| crystal | symmetry | case | functional | remark | maximum saddle-point energy along the path, referenced to the guest atom on a substitutional site [eV] |
|---|---|---|---|---|---|
| Hf | P63/mmc | migration of the Fe interstitial | PBEsol on r2SCAN geometries | the same calculation in r2SCAN missed its lab check | 0.49 |
| Ta | P42/mnm | migration of the Rh interstitial | DFT (r2SCAN) | this method missed its lab check | 4.45 |
| Ti | P63/mmc | Be migration by the interstitial mechanism | DFT (r2SCAN) | this method missed its lab check | 1.88 |